Calculated properties

r2SCAN meta-GGA gives Th3Ge2 [P4/mbm, #127] (biaxially strained by -0.75% in the (001) plane) (remark: without LO-TO splitting) a top optical phonon of 179 cm-1.
GGA-PBEsol gives ordered Hf0.5Zr0.5GeO4 [I-4m2, #119] ((001) plane strained biaxially by -4.5%, remaining dimensions unchanged) a mean distance to the nearest neighbour of 1.763 Å, a shortest distance from Ge to its first shell of neighbours of 1.712 Å and a longest distance from Ge to its first shell of neighbours of 1.713 Å.
LAK gives Sb2Se3 [C2/m, #12] a theoretical band gap of 0.58 eV. In the lab, Sb2Se3 (orthorhombic, Pnma) shows a band gap of 1.2 eV (0 K, approximate).
PET-OMat-S (machine-learned potential) predicts that MnPdNi6 [P4/mmm, #123] has a lowest optical phonon at the zone centre (negative if imaginary) of 130.4 cm⁻¹.